DFT results

Formula; Space group; System; Functional; Surface energy [J/m2]
AlY2Zn16(0001) surface; R3m, No. 160; -; r2SCAN; 1.15
La3Lu3MoSb2(21-30) surface; P-62m, No. 189; -; PBEsol; 1.00
CdAlSiP3; P21; (102) surface; r2SCAN+rVV10; 0.90
Cl6RuZn2(001) surface; C2/m, No. 12; -; r2SCAN+rVV10; 0.12